Simulation summary

Holes in the valence band of Y2ScIn3Se6 (space group No. 12) was studied in HSE06 with spin–orbit coupling, where its absolute Seebeck coefficient S(T = 900 K) at doping level N = 1e+18 cm⁻³ equals 436 μV K⁻¹, its absolute Seebeck coefficient S(T = 900 K) at doping level N = 1e+19 cm⁻³ equals 266 μV K⁻¹ and its absolute Seebeck coefficient S(T = 900 K) at doping level N = 1e+20 cm⁻³ equals 106 μV K⁻¹.
Within HSE06 with spin–orbit coupling, holes in the valence band of Mg4ZrN4 (space group No. 2) is found to have an absolute Seebeck coefficient S(T = 900 K) at doping level N = 1e+18 cm⁻³ of 797 μV K⁻¹, an absolute Seebeck coefficient S(T = 900 K) at doping level N = 1e+19 cm⁻³ of 598 μV K⁻¹, an absolute Seebeck coefficient S(T = 900 K) at doping level N = 1e+20 cm⁻³ of 401 μV K⁻¹ and an absolute Seebeck coefficient S(T = 900 K) at doping level N = 1e+21 cm⁻³ of 208 μV K⁻¹.
Holes in BaMg3Sn2 (space group C2/m) was studied in r2SCAN with spin–orbit coupling (remark: The undoped crystal's own electrons and holes change the coefficient by 10 μV/K or more up to 10²¹ per cm³ at 300 K, up to 10²¹ at 600 K and up to 10²¹ at 900 K, and the second set's often at heavier doping and lower temperature too. Those values hang on the overlap, and on giving electrons and holes the same relaxation time. r2SCAN can close a real gap. HSE06 gives these bands no gap), where its absolute Seebeck coefficient S(T = 900 K) at doping level N = 1e+18 cm⁻³ equals 19 μV K⁻¹, its absolute Seebeck coefficient S(T = 900 K) at doping level N = 1e+19 cm⁻³ equals 19 μV K⁻¹, its absolute Seebeck coefficient S(T = 900 K) at doping level N = 1e+20 cm⁻³ equals 20 μV K⁻¹ and its absolute Seebeck coefficient S(T = 900 K) at doping level N = 1e+21 cm⁻³ equals 27 μV K⁻¹.
Within r2SCAN with spin–orbit coupling, electrons in the conduction band of molybdenum difluoride dioxide (MoO2F2) (space group No. 26) is found to have an absolute Seebeck coefficient S(T = 900 K) at doping level N = 1e+18 cm⁻³ of -709 μV K⁻¹, an absolute Seebeck coefficient S(T = 900 K) at doping level N = 1e+19 cm⁻³ of -511 μV K⁻¹, an absolute Seebeck coefficient S(T = 900 K) at doping level N = 1e+20 cm⁻³ of -312 μV K⁻¹ and an absolute Seebeck coefficient S(T = 900 K) at doping level N = 1e+21 cm⁻³ of -114 μV K⁻¹.
Within r2SCAN with spin–orbit coupling, holes in MgAl2H8 (space group P-3m1) is found to have an absolute Seebeck coefficient S(T = 900 K) at doping level N = 1e+18 cm⁻³ of 832 μV K⁻¹, an absolute Seebeck coefficient S(T = 900 K) at doping level N = 1e+19 cm⁻³ of 633 μV K⁻¹, an absolute Seebeck coefficient S(T = 900 K) at doping level N = 1e+20 cm⁻³ of 435 μV K⁻¹ and an absolute Seebeck coefficient S(T = 900 K) at doping level N = 1e+21 cm⁻³ of 239 μV K⁻¹.
Within r2SCAN with spin–orbit coupling, holes in the valence band of NdZnAsO (space group No. 129) (remark: The undoped crystal's own electrons and holes change the coefficient by 10 μV/K or more up to 10¹⁸ per cm³ at 900 K, and the second set's often at heavier doping and lower temperature too. Those values hang on the gap, and on giving electrons and holes the same relaxation time. r2SCAN usually makes a gap too narrow. In the DFT code and without spin-orbit coupling, HSE06 gives these bands a gap of 1.61 eV) is found to have an absolute Seebeck coefficient S(T = 900 K) at doping level N = 1e+18 cm⁻³ of 665 μV K⁻¹, an absolute Seebeck coefficient S(T = 900 K) at doping level N = 1e+19 cm⁻³ of 482 μV K⁻¹, an absolute Seebeck coefficient S(T = 900 K) at doping level N = 1e+20 cm⁻³ of 290 μV K⁻¹ and an absolute Seebeck coefficient S(T = 900 K) at doping level N = 1e+21 cm⁻³ of 116 μV K⁻¹.
Within HSE06, holes in the valence band of praseodymium phosphide (PrP) (space group No. 225) is found to have an absolute Seebeck coefficient S(T = 900 K) at doping level N = 1e+18 cm⁻³ of -8 μV K⁻¹, an absolute Seebeck coefficient S(T = 900 K) at doping level N = 1e+19 cm⁻³ of -7 μV K⁻¹, an absolute Seebeck coefficient S(T = 900 K) at doping level N = 1e+20 cm⁻³ of 3 μV K⁻¹ and an absolute Seebeck coefficient S(T = 900 K) at doping level N = 1e+21 cm⁻³ of 61 μV K⁻¹.
Electrons in the conduction band of Ba4ZrN4 (space group No. 2) was studied in HSE06 with spin–orbit coupling, where its absolute Seebeck coefficient S(T = 900 K) at doping level N = 1e+18 cm⁻³ equals -646 μV K⁻¹, its absolute Seebeck coefficient S(T = 900 K) at doping level N = 1e+19 cm⁻³ equals -448 μV K⁻¹, its absolute Seebeck coefficient S(T = 900 K) at doping level N = 1e+20 cm⁻³ equals -253 μV K⁻¹ and its absolute Seebeck coefficient S(T = 900 K) at doping level N = 1e+21 cm⁻³ equals -84 μV K⁻¹.
Electrons in the conduction band of double perovskite Sr2CaTeO6 was studied in r2SCAN with spin–orbit coupling, where its absolute Seebeck coefficient S(T = 900 K) at doping level N = 1e+18 cm⁻³ equals -571 μV K⁻¹, its absolute Seebeck coefficient S(T = 900 K) at doping level N = 1e+19 cm⁻³ equals -374 μV K⁻¹, its absolute Seebeck coefficient S(T = 900 K) at doping level N = 1e+20 cm⁻³ equals -195 μV K⁻¹ and its absolute Seebeck coefficient S(T = 900 K) at doping level N = 1e+21 cm⁻³ equals -101 μV K⁻¹.
Holes in the valence band of Sr2ZnF6 (space group No. 64) was studied in HSE06 with spin–orbit coupling (remark: The holes are so heavy that they may hop rather than move in bands, which the calculation assumes), where its absolute Seebeck coefficient S(T = 900 K) at doping level N = 1e+18 cm⁻³ equals 859 μV K⁻¹, its absolute Seebeck coefficient S(T = 900 K) at doping level N = 1e+19 cm⁻³ equals 661 μV K⁻¹, its absolute Seebeck coefficient S(T = 900 K) at doping level N = 1e+20 cm⁻³ equals 462 μV K⁻¹ and its absolute Seebeck coefficient S(T = 900 K) at doping level N = 1e+21 cm⁻³ equals 262 μV K⁻¹.
Electrons in the conduction band of TiSnO4 (space group No. 119) was studied in r2SCAN with spin–orbit coupling, where its absolute Seebeck coefficient S(T = 900 K) at doping level N = 1e+18 cm⁻³ equals -702 μV K⁻¹, its absolute Seebeck coefficient S(T = 900 K) at doping level N = 1e+19 cm⁻³ equals -503 μV K⁻¹, its absolute Seebeck coefficient S(T = 900 K) at doping level N = 1e+20 cm⁻³ equals -305 μV K⁻¹ and its absolute Seebeck coefficient S(T = 900 K) at doping level N = 1e+21 cm⁻³ equals -115 μV K⁻¹.
Holes in the valence band of PZT 50/50 (Pb2ZrTiO6) (space group No. 8) was studied in r2SCAN with spin–orbit coupling, where its absolute Seebeck coefficient S(T = 900 K) at doping level N = 1e+18 cm⁻³ equals 664 μV K⁻¹, its absolute Seebeck coefficient S(T = 900 K) at doping level N = 1e+19 cm⁻³ equals 467 μV K⁻¹, its absolute Seebeck coefficient S(T = 900 K) at doping level N = 1e+20 cm⁻³ equals 283 μV K⁻¹ and its absolute Seebeck coefficient S(T = 900 K) at doping level N = 1e+21 cm⁻³ equals 146 μV K⁻¹.
Holes in the valence band of La4N2S3 (space group No. 12) was studied in HSE06 with spin–orbit coupling, where its absolute Seebeck coefficient S(T = 900 K) at doping level N = 1e+18 cm⁻³ equals 745 μV K⁻¹, its absolute Seebeck coefficient S(T = 900 K) at doping level N = 1e+19 cm⁻³ equals 547 μV K⁻¹, its absolute Seebeck coefficient S(T = 900 K) at doping level N = 1e+20 cm⁻³ equals 351 μV K⁻¹ and its absolute Seebeck coefficient S(T = 900 K) at doping level N = 1e+21 cm⁻³ equals 171 μV K⁻¹.
Within r2SCAN with spin–orbit coupling, electrons in the conduction band of BaAl2Si2 (space group No. 139) (remark: The undoped crystal's own electrons and holes change the coefficient by 10 μV/K or more up to 10²¹ per cm³ at 300 K, up to 10²¹ at 600 K and up to 10²¹ at 900 K, and the second set's often at heavier doping and lower temperature too. Those values, of which some even have their sign reversed, hang on the overlap, and on giving electrons and holes the same relaxation time. r2SCAN can close a real gap. HSE06 gives these bands no gap) is found to have an absolute Seebeck coefficient S(T = 900 K) at doping level N = 1e+18 cm⁻³ of 3 μV K⁻¹, an absolute Seebeck coefficient S(T = 900 K) at doping level N = 1e+19 cm⁻³ of 3 μV K⁻¹, an absolute Seebeck coefficient S(T = 900 K) at doping level N = 1e+20 cm⁻³ of 3 μV K⁻¹ and an absolute Seebeck coefficient S(T = 900 K) at doping level N = 1e+21 cm⁻³ of -2 μV K⁻¹.
Within r2SCAN with spin–orbit coupling, electrons in the conduction band of mercuric bromide (HgBr2) (space group No. 164) is found to have an absolute Seebeck coefficient S(T = 900 K) at doping level N = 1e+18 cm⁻³ of -478 μV K⁻¹, an absolute Seebeck coefficient S(T = 900 K) at doping level N = 1e+19 cm⁻³ of -284 μV K⁻¹ and an absolute Seebeck coefficient S(T = 900 K) at doping level N = 1e+20 cm⁻³ of -130 μV K⁻¹.
Within r2SCAN with spin–orbit coupling, electrons in the conduction band of MgHgCd2Se4 (space group No. 121) is found to have an absolute Seebeck coefficient S(T = 900 K) at doping level N = 1e+18 cm⁻³ of -374 μV K⁻¹, an absolute Seebeck coefficient S(T = 900 K) at doping level N = 1e+19 cm⁻³ of -191 μV K⁻¹ and an absolute Seebeck coefficient S(T = 900 K) at doping level N = 1e+20 cm⁻³ of -68 μV K⁻¹.
Holes in the valence band of CdAlCl4 (space group No. 2) was studied in HSE06 with spin–orbit coupling (remark: The holes are so heavy that they may hop rather than move in bands, which the calculation assumes), where its absolute Seebeck coefficient S(T = 900 K) at doping level N = 1e+18 cm⁻³ equals 788 μV K⁻¹, its absolute Seebeck coefficient S(T = 900 K) at doping level N = 1e+19 cm⁻³ equals 590 μV K⁻¹, its absolute Seebeck coefficient S(T = 900 K) at doping level N = 1e+20 cm⁻³ equals 391 μV K⁻¹ and its absolute Seebeck coefficient S(T = 900 K) at doping level N = 1e+21 cm⁻³ equals 184 μV K⁻¹.
Within r2SCAN with spin–orbit coupling, holes in the valence band of RuGa2 (space group No. 70) (remark: The undoped crystal's own electrons and holes change the coefficient by 10 μV/K or more up to 10¹⁹ per cm³ at 600 K and up to 10¹⁹ at 900 K, and the second set's often at heavier doping and lower temperature too. Those values hang on the gap, and on giving electrons and holes the same relaxation time. HSE06 gives these bands a gap of 0.59 eV) is found to have an absolute Seebeck coefficient S(T = 900 K) at doping level N = 1e+18 cm⁻³ of 143 μV K⁻¹, an absolute Seebeck coefficient S(T = 900 K) at doping level N = 1e+19 cm⁻³ of 164 μV K⁻¹ and an absolute Seebeck coefficient S(T = 900 K) at doping level N = 1e+20 cm⁻³ of 149 μV K⁻¹.
Electrons in the conduction band of BaSr2O3 (space group No. 164) was studied in HSE06 with spin–orbit coupling, where its absolute Seebeck coefficient S(T = 900 K) at doping level N = 1e+18 cm⁻³ equals -665 μV K⁻¹, its absolute Seebeck coefficient S(T = 900 K) at doping level N = 1e+19 cm⁻³ equals -467 μV K⁻¹, its absolute Seebeck coefficient S(T = 900 K) at doping level N = 1e+20 cm⁻³ equals -272 μV K⁻¹ and its absolute Seebeck coefficient S(T = 900 K) at doping level N = 1e+21 cm⁻³ equals -103 μV K⁻¹.
Within r2SCAN with spin–orbit coupling, electrons in the conduction band of Ag5ScF8 (space group No. 5) is found to have an absolute Seebeck coefficient S(T = 900 K) at doping level N = 1e+18 cm⁻³ of -555 μV K⁻¹, an absolute Seebeck coefficient S(T = 900 K) at doping level N = 1e+19 cm⁻³ of -360 μV K⁻¹ and an absolute Seebeck coefficient S(T = 900 K) at doping level N = 1e+20 cm⁻³ of -174 μV K⁻¹.
Within r2SCAN with spin–orbit coupling, holes in CaHfO3 (space group R-3) is found to have an absolute Seebeck coefficient S(T = 900 K) at doping level N = 1e+18 cm⁻³ of 891 μV K⁻¹, an absolute Seebeck coefficient S(T = 900 K) at doping level N = 1e+19 cm⁻³ of 693 μV K⁻¹, an absolute Seebeck coefficient S(T = 900 K) at doping level N = 1e+20 cm⁻³ of 494 μV K⁻¹ and an absolute Seebeck coefficient S(T = 900 K) at doping level N = 1e+21 cm⁻³ of 296 μV K⁻¹.
Within r2SCAN with spin–orbit coupling, electrons in AgCd2GaO4 (space group I-42m) (remark: The undoped crystal's own electrons and holes change the coefficient by 10 μV/K or more up to 10¹⁹ per cm³ at 300 K, up to 10¹⁹ at 600 K and up to 10²⁰ at 900 K, and the second set's often at heavier doping and lower temperature too. Those values hang on the overlap, and on giving electrons and holes the same relaxation time. r2SCAN can close a real gap. HSE06 gives these bands a gap of 1.07 eV) is found to have an absolute Seebeck coefficient S(T = 900 K) at doping level N = 1e+18 cm⁻³ of -66 μV K⁻¹, an absolute Seebeck coefficient S(T = 900 K) at doping level N = 1e+19 cm⁻³ of -67 μV K⁻¹ and an absolute Seebeck coefficient S(T = 900 K) at doping level N = 1e+20 cm⁻³ of -72 μV K⁻¹.
Within r2SCAN with spin–orbit coupling, electrons in the conduction band of Ba4Hf3O10 (space group No. 139) is found to have an absolute Seebeck coefficient S(T = 900 K) at doping level N = 1e+18 cm⁻³ of -700 μV K⁻¹, an absolute Seebeck coefficient S(T = 900 K) at doping level N = 1e+19 cm⁻³ of -502 μV K⁻¹, an absolute Seebeck coefficient S(T = 900 K) at doping level N = 1e+20 cm⁻³ of -307 μV K⁻¹ and an absolute Seebeck coefficient S(T = 900 K) at doping level N = 1e+21 cm⁻³ of -123 μV K⁻¹.
Within r2SCAN with spin–orbit coupling, electrons in Sb2SeS2 (space group Pnma) (remark: The undoped crystal's own electrons and holes change the coefficient by 10 μV/K or more up to 10¹⁸ per cm³ at 600 K and up to 10¹⁹ at 900 K, and the second set's often at heavier doping and lower temperature too. Those values hang on the gap, and on giving electrons and holes the same relaxation time. r2SCAN usually makes a gap too narrow. HSE06 gives these bands a gap of 0.73 eV) is found to have an absolute Seebeck coefficient S(T = 900 K) at doping level N = 1e+18 cm⁻³ of -130 μV K⁻¹, an absolute Seebeck coefficient S(T = 900 K) at doping level N = 1e+19 cm⁻³ of -383 μV K⁻¹, an absolute Seebeck coefficient S(T = 900 K) at doping level N = 1e+20 cm⁻³ of -296 μV K⁻¹ and an absolute Seebeck coefficient S(T = 900 K) at doping level N = 1e+21 cm⁻³ of -100 μV K⁻¹.
Electrons in the conduction band of Ca2BiVO6 (space group No. 36) was studied in r2SCAN with spin–orbit coupling (remark: The electrons are so heavy that they may hop rather than move in bands, which the calculation assumes), where its absolute Seebeck coefficient S(T = 900 K) at doping level N = 1e+18 cm⁻³ equals -852 μV K⁻¹, its absolute Seebeck coefficient S(T = 900 K) at doping level N = 1e+19 cm⁻³ equals -654 μV K⁻¹, its absolute Seebeck coefficient S(T = 900 K) at doping level N = 1e+20 cm⁻³ equals -456 μV K⁻¹ and its absolute Seebeck coefficient S(T = 900 K) at doping level N = 1e+21 cm⁻³ equals -257 μV K⁻¹.
Within r2SCAN with spin–orbit coupling, electrons in the conduction band of AgZn3InS5 (space group No. 1) is found to have an absolute Seebeck coefficient S(T = 900 K) at doping level N = 1e+18 cm⁻³ of -430 μV K⁻¹, an absolute Seebeck coefficient S(T = 900 K) at doping level N = 1e+19 cm⁻³ of -238 μV K⁻¹ and an absolute Seebeck coefficient S(T = 900 K) at doping level N = 1e+20 cm⁻³ of -89 μV K⁻¹.
Electrons in the conduction band of chalcopyrite silver aluminum selenide was studied in r2SCAN with spin–orbit coupling, where its absolute Seebeck coefficient S(T = 900 K) at doping level N = 1e+18 cm⁻³ equals -411 μV K⁻¹, its absolute Seebeck coefficient S(T = 900 K) at doping level N = 1e+19 cm⁻³ equals -221 μV K⁻¹ and its absolute Seebeck coefficient S(T = 900 K) at doping level N = 1e+20 cm⁻³ equals -79 μV K⁻¹.
Within HSE06 with spin–orbit coupling, holes in the valence band of sodium orthotitanate (Na4TiO4) (space group No. 2) (remark: The holes are so heavy that they may hop rather than move in bands, which the calculation assumes) is found to have an absolute Seebeck coefficient S(T = 900 K) at doping level N = 1e+18 cm⁻³ of 917 μV K⁻¹, an absolute Seebeck coefficient S(T = 900 K) at doping level N = 1e+19 cm⁻³ of 719 μV K⁻¹, an absolute Seebeck coefficient S(T = 900 K) at doping level N = 1e+20 cm⁻³ of 521 μV K⁻¹ and an absolute Seebeck coefficient S(T = 900 K) at doping level N = 1e+21 cm⁻³ of 323 μV K⁻¹.
Within r2SCAN with spin–orbit coupling, electrons in the conduction band of Sr4Ti5Si4O22 (space group No. 12) is found to have an absolute Seebeck coefficient S(T = 900 K) at doping level N = 1e+18 cm⁻³ of -622 μV K⁻¹, an absolute Seebeck coefficient S(T = 900 K) at doping level N = 1e+19 cm⁻³ of -424 μV K⁻¹, an absolute Seebeck coefficient S(T = 900 K) at doping level N = 1e+20 cm⁻³ of -226 μV K⁻¹ and an absolute Seebeck coefficient S(T = 900 K) at doping level N = 1e+21 cm⁻³ of -57 μV K⁻¹.
Electrons in BaCuGaF6 (space group C2) was studied in HSE06 with spin–orbit coupling, where its absolute Seebeck coefficient S(T = 900 K) at doping level N = 1e+18 cm⁻³ equals -570 μV K⁻¹, its absolute Seebeck coefficient S(T = 900 K) at doping level N = 1e+19 cm⁻³ equals -373 μV K⁻¹ and its absolute Seebeck coefficient S(T = 900 K) at doping level N = 1e+20 cm⁻³ equals -186 μV K⁻¹.
Within r2SCAN with spin–orbit coupling, holes in the valence band of Ag2MgSnSe4 (space group No. 82) (remark: The undoped crystal's own electrons and holes change the coefficient by 10 μV/K or more up to 10¹⁹ per cm³ at 900 K, and the second set's often at heavier doping and lower temperature too. Those values hang on the gap, and on giving electrons and holes the same relaxation time. r2SCAN usually makes a gap too narrow. HSE06 gives these bands a gap of 1.27 eV) is found to have an absolute Seebeck coefficient S(T = 900 K) at doping level N = 1e+18 cm⁻³ of 118 μV K⁻¹, an absolute Seebeck coefficient S(T = 900 K) at doping level N = 1e+19 cm⁻³ of 506 μV K⁻¹, an absolute Seebeck coefficient S(T = 900 K) at doping level N = 1e+20 cm⁻³ of 328 μV K⁻¹ and an absolute Seebeck coefficient S(T = 900 K) at doping level N = 1e+21 cm⁻³ of 163 μV K⁻¹.
Within r2SCAN with spin–orbit coupling, holes in the valence band of pyrochlore Pt2In2O7 is found to have an absolute Seebeck coefficient S(T = 900 K) at doping level N = 1e+18 cm⁻³ of 795 μV K⁻¹, an absolute Seebeck coefficient S(T = 900 K) at doping level N = 1e+19 cm⁻³ of 596 μV K⁻¹, an absolute Seebeck coefficient S(T = 900 K) at doping level N = 1e+20 cm⁻³ of 400 μV K⁻¹ and an absolute Seebeck coefficient S(T = 900 K) at doping level N = 1e+21 cm⁻³ of 215 μV K⁻¹.